Task: estimate the transition-state theory on HSE06-D3(BJ)//r²SCAN+rVV10 result for the reaction Mo(CO)6 → Mo(CO)5* + CO at a full inhibitor layer of butylphosphonic acid (bound by BuPO3H2 + OH* → PC4H10O3* + H2O; 3.4 per nm²), less one molecule per cell, on a-SiO2 slab with 4.1 surface OH per nm² (at a gas pressure of 10 Pa, in a 1.45 nm² simulation cell) (remark: not checked against measurements; from a constrained structure, not a true saddle; one patch of a glass that a learned potential made; the slab has a lower form; with estimated vibrations).
Answer: log10 of the net rate per site in s⁻¹, ignoring competing reactions (150 °C) -19.0, log10 of the net rate per site in s⁻¹, ignoring competing reactions (250 °C) -15.5 and log10 of the net rate per site in s⁻¹, ignoring competing reactions (350 °C) -13.0